Simulation summary

Crystal, Space group, Case, Method, Remark, Magnetization M [μ_B/atom]
FeRh4AuGa2, P4/mmm, -, HSE12s, doubtful: it relaxed to a cell whose proportions differ from the given one's by over 8%, 0.67
Ca2RhF8, C2/m, -, DFT (LDA), doubtful: the smearing may have much effect on the result, 0.09
ScMn3Rh3P4, P-6m2, -, DFT-PBEsol, -, 0.19
SrRuOsO6, P312, "(11-20) surface, 7.9 Å film", DFT-PBEsol, -, 0.07
LaCo2P2, P4/nmm, "(100) slab, 8.0-Å-thick slab", DFT-PBEsol, doubtful, 0.00
Heusler TiCo2Sn, Fm-3m, "(110) surface, 8.5 Å film", DFT (LDA), -, 0.02
Hf2Mn3Fe, -, "(10-10)-oriented slab, thickness ≈ 12 Å, indices referred to the ordered cell, Co substituted for the outermost Mn", DFT-PBEsol, -, 0.52
Cs2NpBr6, Fm-3m, "(111) slab, 12.7-Å-thick slab", DFT-PBEsol, -, 0.33
Fe3Co2Ni, P3m1, "(11-20) slab, 7.3-Å-thick slab", DFT-HSE06, not the ground state, 2.30
EuAuAs, P6_3/mmc, "(11-20) slab, 8.8-Å-thick slab", HISS, -, 2.33
CrAlF6, R-3, "(11-20) slab, 5.0-Å-thick slab", DFT-HSE06, -, 0.38
Ba2TmCu3O6, P4/mmm, "(101) slab, 7.3-Å-thick slab", DFT-PBEsol, -, 0.23
SmTiGe, I4/mmm, "(100) slab, 4.0-Å-thick slab", DFT-PBEsol, -, 2.38
AmI2, P2_1/c, "(001) slab, 7.6-Å-thick slab", DFT-HSE06, -, 2.33
VCrFe, P4/nmm, "(100) slab, 5.7-Å-thick slab", DFT-PBEsol, doubtful, 0.80
GdPdAl, P-62m, "(10-10) slab, 18.5-Å-thick slab", DFT-PBEsol, -, 2.40